Simulation summary

| Formula | System | Method | Maximum Cl–Mo–N valence angle [deg] |
|---|---|---|---|
| gaseous MoCl5(hmds)⁻ | doublet, anion of: (bis(trimethylsilyl)amido)pentachloromolybdenum | ωB97X-D3(BJ) | 165 |